First-principles data

| compound | space group | functional | lowest q = 0 optical phonon frequency ν_opt (minus sign if imaginary) [cm-1] |
|---|---|---|---|
| CaYC4 | Cmmm | optB88-vdW | 88.61 |